Computed values

r2SCAN meta-GGA run on Li16Nb2ON8 (#148) finished: Vox vs. Li = 1.04 V, reduction limit V_red (vs. Li) = 0.00 V, Qox (first step, Li extraction) = 757 mAh/g, theoretical Li capacity of the first reduction plateau = 0 mAh/g, width of the stable potential window against lithium = 1.04 V
r2SCAN meta-GGA run on layered LiCoO2 (#166) finished: Vox vs. Li = 3.52 V, reduction limit V_red (vs. Li) = 1.63 V, Qox (first step, Li extraction) = 55 mAh/g, theoretical Li capacity of the first reduction plateau = 822 mAh/g
r2SCAN meta-GGA run on Li7NbO6 (R3) (remark: the crystal is unstable) finished: Vox vs. Li = 2.53 V, reduction limit V_red (vs. Li) = 0.86 V, width of the stable potential window against lithium = 1.66 V
r2SCAN+U run on Li2V2O5(SO4) (Cc) (remark: the crystal is unstable) finished: Vox vs. Li = 4.13 V, reduction limit V_red (vs. Li) = 4.53 V